Compound; Space group; Case; Theory; Result
Hf2MnCo; P4/mmm; (102) surface, ending in Hf2MnCo over Hf2MnCo; DFT-r2SCAN; "outward displacement of the outermost Hf atoms relative to the slab centre 0.05 Å; outward displacement of the outermost Mn atoms relative to the slab centre 0.17 Å; outward displacement of the outermost Co atoms relative to the slab centre -0.30 Å"
monoclinic CsSnCl3; No. 14; (011) surface, Cl termination above Cl and 2 Cs; r²SCAN+rVV10; outward displacement of the outermost Cl atoms relative to the slab centre 0.13 Å
BiCrO3; Pnma; (001) surface, ending in 2 O over O; r²SCAN+U; outward displacement of the outermost O atoms relative to the slab centre -0.27 Å
Ba2ZnSb2; No. 72; (010) surface, Ba termination above Sb; r²SCAN+rVV10; outward displacement of the outermost Ba atoms relative to the slab centre -0.05 Å
Sc2Nb3Si4; Pnma; (001) surface, ending in half a plane of Nb over 2 Si, Si, Si, Sc2Nb2, Sc2Nb2, Si, Si, 2 Si, 2 Nb and 2 Si; DFT-r2SCAN; outward displacement of the outermost Nb atoms relative to the slab centre -0.16 Å
orthorhombic ZrRuP; -; (100) surface, Zr termination above Ru; DFT-r2SCAN; outward displacement of the outermost Zr atoms relative to the slab centre -0.23 Å
Sr2GeO4; No. 14; (001) surface, SrO termination above O; DFT-r2SCAN; "outward displacement of the outermost O atoms relative to the slab centre -0.32 Å; outward displacement of the outermost Sr atoms relative to the slab centre -0.19 Å"
AgAlGe2O6; C2/c; (110) surface, ending in half a plane of O over half a plane of O and Ag; DFT-r2SCAN; outward displacement of the outermost O atoms relative to the slab centre -0.27 Å
Tb3Ru2Ge3; No. 63; (100) surface, Tb3Ru2Ge3 termination above Tb3Ru2Ge3; DFT-r2SCAN; outward displacement of the outermost Ru atoms relative to the slab centre -0.13 Å
Pr2Ta2O7Cl2; C2/m; (100) surface, ending in Cl (out of OCl) over Pr, O (out of OCl) and O; DFT-r2SCAN; outward displacement of the outermost Cl atoms relative to the slab centre -0.14 Å
Ba4Fe3Se10; No. 14; (011) surface, Se termination above Ba and Se; r²SCAN+rVV10; outward displacement of the outermost Se atoms relative to the slab centre -0.11 Å
Ag2Ti2P2S11; No. 62; (101) surface, 2 S termination above AgS; r²SCAN+rVV10; outward displacement of the outermost S atoms relative to the slab centre 0.02 Å